{"formula": "aqueous conversion of [NbOF2(OH)2(H2O)]⁻ (distorted octahedral, singlet) to [NbOF2(OH)2]⁻ (square pyramidal, singlet)", "case": "water in the balanced reaction taken as liquid", "xc": "PBE0-D3(BJ)/SMD//B3LYP-D4 with no outer waters", "remark": "not checked against measurements", "standard Gibbs energy difference (products − reactants) at 25 °C [kJ/mol]": -4.2}